Calculated properties

r2SCAN-D4/SMD//B3LYP-D4 run on the aqueous cleavage of the Si-Si bond of SiH3-SiH3 (a cluster model of silicon) by F⁻, 2 further explicit waters, etchant at 1 mol/L, associative path (remark: this method missed its lab check; no saddle was found, so a constrained structure stands in for it) finished: relative Gibbs energy of the third transition state (Si-O bond formation, 25 °C, separated reactants = 0) = 79.5 kJ mol⁻¹
BEEF-vdW on rev-vdW-DF2 geometries run on unmodified ZrO₂(-111) in the monoclinic phase, ordered monolayer of the carboxylic acid C13H23F3O2 (R-COOH → RCOO* + H*, R = 12,12,12-trifluorododecyl, H* on a surface anion) (remark: this kind of calculation missed its lab check) finished: packing density with the lower energy per molecule (2.25 vs. 4.51) = 2.25 molecules/nm²
r2SCAN on r2SCAN+rVV10 geometries run on bare β-Si₃N₄ (10-10) surface, surface N atom (bonded to 2 Si, and to Zr of the adsorbate; level with the adsorbate-free surface's top heavy atom; one of 2 alike) beside reacted ZrCl4 (split into Cl2Zr (on N and Si) and 2 × Cl (on Si)), coverage 0.76 per nm² (remark: other products may be lower) finished: Bader charge on N in the ground state = -2.02 e, q_Bader(N) with the core hole (hole charge included) = -1.59 e
HSE06 run on cubic Y2O3 (Ia-3), Al on Y's site next to Zr on Y's site, in its lowest form at each charge (remark: the supercell may bias an open shell's anisotropy; unreliable, as a carrier is only weakly bound; not checked against measurements) finished: lowest principal value of the force dipole tensor at defect charge q = 0 (positive when it dilates the crystal) = -21.3 eV, intermediate eigenvalue of the elastic dipole tensor in charge state 0 (positive for lattice expansion) = -10.3 eV, largest eigenvalue of the defect force-dipole tensor at charge 0 (positive when the defect expands the lattice) = -5.2 eV
harmonic transition-state theory on r2SCAN+rVV10//rev-vdW-DF2 run on CH₃OH(ads) → CH₂OH(ads) + H(ads) on MeCp-covered Ir(211) (1.6 MeCp/nm²), 1.82 nm² cell (remark: the same calculation in rev-vdW-DF2 missed its lab check on clean surfaces' barriers; any barrier to entering the layer is left out) finished: log10 γ (reaction probability per gas-phase collision with the surface, no blocking by the layer, 300 °C) = -0.1
r2SCAN run on F diffusion along the Σ3 (110) twist grain boundary in bcc Mo (remark: this method missed its lab check) finished: fluorine interstitial migration energy in the [1-12] direction = 0.62 eV, fluorine interstitial migration energy in the [1-1-1] direction = 0.72 eV
LDA + Kubo-Greenwood on PBEsol geometries run on IrAl (#221), random substitution of aluminum by silicon, 11.8 per 100 lattice sites, or 24% of the Al sites, atoms at rest, averaged over directions (remark: the extrapolation to zero broadening is over 20% unsure; may be somewhat high, as the method gives the perfect crystal a resistivity too; a cell changed shape, which a film might not allow) finished: residual electrical resistivity = 8.1 μΩ-cm, residual resistivity per unit defect concentration = 0.69 μΩ cm per % of sites
PBE0-D3(BJ)//ωB97X-D3(BJ) run on Cl⁻ loss from gaseous CoCl₂(thf) upon electron attachment to leave CoCl(thf), thf: tetrahydrofuran (remark: not checked against measurements) finished: minimum energy thermochemically required for the reaction at 0 K = 0.37 eV
PBEsol at r2SCAN's lattice run on wurtzite GaN (P63mc), S on N's site next to a vacancy of N, charge +1, C1 symmetry, local vibrational mode: the 3rd highest of 3, in a phonon gap (remark: its lab check passed, but had no case like this) finished: harmonic vibrational frequency = 354 cm^-1
r2SCAN+rVV10 on r2SCAN geometries run on initially bare TiN(100), then modified (added H: 2.8 per nm²), recoil ejection of TiH from the surface, kick along the outward normal to the group TiH as a whole, which has 5 Ti-N bonds to the surface and whose Ti lies 1.74 Å below the highest atom, 0.71 nm² cell at 0 K (remark: not checked against measurements) finished: energy to remove a neutral TiH fragment to infinity without any relaxation = 8.83 eV
r2SCAN run on ZnTe (#216), in tension along [111], other stresses relaxed finished: smallest Christoffel matrix eigenvalue ρv² over all directions at 12.5% tensile strain = 10.4 GPa
HSE06 (relaxed in HSE06) run on substitutional Cl on the O site in amorphous In-Zn-O (In:Zn = 1:5), Fermi level at the conduction band minimum, against ½Cl2 and ½O2 (remark: a learned potential made the glass; not checked against measurements; some sites trap no further electrons) finished: formation energy spread (1σ) over sites at charge +1 = 0.34 eV
PBEsol on HSE06 geometries run on cubic diamond (C), Pd_C, charge 0, spin 1, about C3v symmetry, nucleus: C with 3 C at 1.48 to 1.51 Å and 1 Pd at 1.86 Å, 1.86 Å from the atom with the most spin, mean of 3 alike finished: ¹³C Fermi contact term a = 10.9 MHz, ¹³C anisotropic hyperfine parameter b (A∥ = a + 2b) = 17.7 MHz, spin density integrated over the atom's Voronoi cell = 0.291 electrons
LAK + Landauer transport run on Ag at the (11-21)[1-100] symmetric tilt boundary in hexagonal close-packed Ru, substituting for Ru, 4.77 solute atoms per nm² (remark: the same calculation in r2SCAN missed its lab check on pure metals' clean boundaries; may not be converged) finished: impurity-induced excess boundary resistance (resistance × area) = 0.313 fΩ m², AR = 0.711 fΩ m², mean reflection coefficient for electrons = 52.8 %, Landauer G/A = 0.7428 ×10¹⁵ S/m²
RPBE//rev-vdW-DF2 run on Al(CH₃)ClI(ads) → Al(CH₃)Cl(ads) + I(ads) on Al/Cu-terminated η2-CuAl(001) in the b < c < a axis setting finished: activation barrier relative to the adsorbed reactant = 0.53 eV, apparent activation energy relative to the gas-phase reactant = -0.74 eV
optB88-vdW on rev-vdW-DF2 geometries run on bare CoSi2(111), ending in a Si-Co-Si trilayer, ordered monolayer of the thiol C4H10S (R-SH → RS* + ½ H2, R = butyl), 4.1 molecules per nm², 2 per cell (remark: this kind of calculation missed its lab check; such changes were mostly too negative; noisy by about 0.05 eV) finished: ΔWF upon coating = -1.80 eV
r2SCAN molecular dynamics run on rearranged form of bare β-Ga2O3(010), then modified (O replaced by 2 Cl: 2.9 per nm²), recoil ejection of Cl from the surface, kick along the outward normal to the Cl atom, which has 1 Cl-Ga bond to the surface and is outermost, 1.37 nm² cell at 0 K (remark: not checked against measurements) finished: energy threshold for recoil-induced ejection (E_thr) = 4.91 eV, recoil threshold in units of the frozen-atom removal energy = 1.21
r2SCAN+rVV10 run on SiO₂ (amorphous, surface OH: 4.1 nm⁻²), band of the symmetric Si-O stretch of O bonded to Mo and Si (mixed with the Si-O stretch of O bonded to Mo and Si; Mo-O stretch of O bonded to Mo and Si; one mode per cell) at the reacting site after the step O-H* + (O)2MoCl3* → (O)3MoCl2* + HCl (earlier: MoCl5 binds at O-H and loses Cl as HCl, then the grafted group loses Cl as HCl to another O-H), 1.5 nm² cell (remark: such values missed their lab check in r2SCAN+rVV10; one small patch, and a learned potential made the glass; the product may have lower forms) finished: harmonic frequency = 972 cm^-1
r2SCAN+rVV10 run on rock salt AlN with In on 4.17% of the cation sites and Lu on 4.17% of the cation sites, stress-free, one quasi-random Al44In2Lu2N48 cell finished: cell volume normalized per cation site = 17.31 Å3
HSE06 run on GaAs, Cᵢ, net spin 2 μB at charge 0 and 1 μB at charge -1 (remark: the spin is unsure; other motions may carry the capture; one vibration describes it poorly; such barriers missed their lab check, and real ones can be far lower) finished: Marcus barrier for hole capture in charge state -1 = 0.19 eV
r2SCAN+rVV10 run on clean p(2×2)-reconstructed Ge(100) surface with asymmetric (buckled) dimers after uptake of 7.8 Cl atoms/nm², removal of one surface atom as GeCl4(g), 1.28 nm² cell (remark: not checked against measurements; a rebuilt layer, which a real surface needn't reach; an upper bound) finished: lowest-energy removal cost among the sites examined, any ligands taken off the surface = 1.96 eV
r2SCAN+rVV10 run on manganese cluster (n = 6) on a monolayer MoSe₂ support, lowest form found, unreacted with the surface (remark: this method missed its lab check; its magnetic state differs between methods) finished: −E_form per atom of the adsorbed cluster, relative to isolated adatoms (positive = stable) = 0.89 eV, per-atom atomization energy of the supported cluster, to free atoms and the bare surface = 1.77 eV
HISS run on bixbyite In₂O₃, Zn_In–Va_In, on the In site with 6 O neighbours at a mean 2.18 Å and the In site with 6 O neighbours at a mean 2.19 Å, net spin 0 μB at charge -2 and 1 μB at charge -3, in a metastable form at charge -2 (remark: one charge is never the lowest (negative U); a lower electronic state was found; the pair isn't bound at some charges; from an extrapolated curve; such values missed their lab check) finished: relaxation energy in charge state -3, from the equilibrium geometry of charge state -2 = 4.78 eV
r2SCAN run on W (#229), ordered alloy with zirconium at a site fraction x = 1/16 on the tungsten sublattice, neutral W15Zr cell of symmetry Pm-3m, in tension along [100], other stresses relaxed finished: strain energy at 15% tensile strain = 298.1 meV atom⁻¹, strain energy at 17.5% tensile strain = 368.7 meV atom⁻¹, strain energy at 20% tensile strain = 436.1 meV atom⁻¹
PBEsol on HSE06 geometries run on theta-Al₂O₃, Si_Al–Si_Al, charge +1, spin 1/2, on the Al site with 4 O at a mean 1.77 Å and the Al site with 4 O at a mean 1.77 Å, about Cs symmetry, nucleus: Al with 6 O at 1.85 to 1.99 Å, 3.28 Å from the atom with the most spin, mean of 2 alike (remark: this charge is never the stable one; the isotropic part lacks core polarization) finished: ²⁷Al isotropic hyperfine coupling constant = 39.6 MHz, ²⁷Al anisotropic hyperfine constant b (A∥ = a + 2b) = 1.68 MHz
HSE06 on r2SCAN geometries run on a-InGaZnO (In:Ga:Zn = 1:3:2), Zn atom (bonded to 4 O; 2.66 Å from the defect) at interstitial H (charge -1; as a hydroxyl; nearest metals Zn at 2.7 Å, Ga at 2.7 Å, Ga at 2.9 Å, In at 2.9 Å and Ga at 3.2 Å) (remark: such values missed their lab check; a learned potential made the glass; metals trap two of the electrons, and in HSE06 such forms are almost never as stable as charge +1) finished: ⁶⁷Zn NMR quadrupolar coupling parameter C_Q = -16.3 MHz
ωB97M-V/SMD//B3LYP-D4 with 12 explicit outer waters run on the aqueous equilibrium [V(H2O)6]³⁺ + SO4²⁻ ⇌ [V(SO4)(H2O)5]⁺ + H2O, ligand, in any protonation state: sulfate (remark: this method missed its lab check; the method's mean absolute error on like measurements is 2.5 log units) finished: log10 of the stability constant at 25 °C = 5.0, Δ_rG° at 25 °C = -28.5 kJ mol⁻¹
G0W0@ωB97X-D3(BJ)//ωB97X-D3(BJ) run on gaseous Zr(OMe)4(OMe2), name: (dimethyl ether)tetramethoxozirconium (remark: not checked against measurements) finished: E_B of occupied level 19 (numbered from the HOMO, degenerate levels grouped) = 23.9 eV, E_B of occupied level 20 (numbered from the HOMO, degenerate levels grouped) = 29.3 eV, E_B of occupied level 21 (numbered from the HOMO, degenerate levels grouped) = 32.5 eV, E_B of occupied level 22 (numbered from the HOMO, degenerate levels grouped) = 36.7 eV
ωB97M-V/SMD//B3LYP-D4 run on HF₂⁻ attack on a Hf(OH)F₂-OHf(OH)₃ cluster representing HfO₂ with Hf–O bond rupture in aqueous medium, 3 further explicit waters, etchant at 1 mol/L, a path on which the metal first binds the new group (remark: this method missed its lab check; includes the metal's uptake of water; the metal may hold too few waters; forms with a further bridge, which can be much lower, were left out) finished: relative electronic energy of the pre-reactive complex (separated reactants set to zero) = -182.6 kJ mol⁻¹, ΔE_el(separated reactants → TS1, Hf–F formation + H transfer) = -164.8 kJ mol⁻¹, ΔE_el(INT1, bond intact, new non-aqua ligand on the metal) vs. separated reactants = -245.8 kJ mol⁻¹, ΔE_TS2 vs. isolated reactants, Hf-F formation + H transfer = -210.6 kJ mol⁻¹, relative electronic energy of intermediate 2 with the bond uncleaved and a new ligand other than water at the metal center (separated reactants = 0) = -281.7 kJ mol⁻¹, TS3 electronic energy (Hf-O bond breaks, vs. free reactants) = -228.5 kJ mol⁻¹
r2SCAN+rVV10 on rescaled rev-vdW-DF2 geometries run on single Sc-for-Ni substitution 3.3 Å under the mixed Ni–Si termination of NiSi(010), axes b < a < c (remark: the same calculation in rev-vdW-DF2 missed its lab check on pure metals; metastable, as a structure with a displaced host atom lies over 1 eV lower) finished: E_f(Sc_Ni) vs. solid Sc and FM bulk Ni = 1.98 eV, segregation energy ΔE_seg referenced to a like site 5.0 Å beneath the surface (negative values favour this site) = -0.23 eV
BEEF-vdW on rev-vdW-DF2 geometries run on clean Pd(111), ordered monolayer of the phosphonic acid C12H27O3P (R-PO(OH)2 → RPO3H* + ½ H2, R = dodecyl), 4.36 molecules per nm², 2 per cell (remark: this kind of calculation missed its lab check; r2SCAN+rVV10's magnetism here may be an artefact; such changes were mostly too negative; without spin, though the layer may be magnetic) finished: ΔWF upon coating = -1.37 eV
RPBE on rescaled r2SCAN geometries run on Pt₂Al₃ (#164), free-standing [10-10] NW (diameter 1.03 nm), 38 atoms per repeat, as Al22Pt16, 300 K, current along the wire (remark: not checked against measurements) finished: ballistic Landauer conductance = 4.73 G₀, ballistic conductance per unit area = 0.430 ×10¹⁵ S/m², Sharvin conductance per unit area relative to the bulk value = 0.904, electrical conductivity normalized to the bulk value for the same constant relaxation time = 0.443